Simulation summary

According to vdW-DF2, spinel TiS<sub>2</sub> has a lowest optical phonon frequency at Γ (imaginary shown as negative) of -116.6 1/cm.

At the PET-OMat-S (machine-learned potential) level, WRu<sub>2</sub>Ga (P4/mmm) shows a lowest optical phonon frequency at Γ (imaginary shown as negative) of 147.2 1/cm.

According to BEEF-vdW, MoSiGe (P3<sub>2</sub>12) has a lowest optical phonon frequency at Γ (imaginary shown as negative) of 146.8 1/cm.

According to r²SCAN, ZrRhCoAl (F-43m) (remark: not the ground state) has a lowest optical phonon frequency at Γ (imaginary shown as negative) of 182.8 1/cm.

At the LDA level, L12 Pd<sub>3</sub>Sn (Pm-3m) shows a lowest optical phonon frequency at Γ (imaginary shown as negative) of 116.4 1/cm.

According to r²SCAN, InAl3As2SbP (Pm) (on the lattice of InGa3As2SbP) has a lowest optical phonon frequency at Γ (imaginary shown as negative) of 48.98 1/cm.

At the r²SCAN level, HfZrMoRh (F-43m) shows a lowest optical phonon frequency at Γ (imaginary shown as negative) of 151.5 1/cm, an electron-phonon coupling parameter of 0.287 and an electronic MFP λ<sub>e</sub> (T = 300 K) of 10.18 nm.

According to HSE06, MoRh<sub>3</sub>Al<sub>2</sub> (P4/mmm) has a lowest optical phonon frequency at Γ (imaginary shown as negative) of 118.8 1/cm.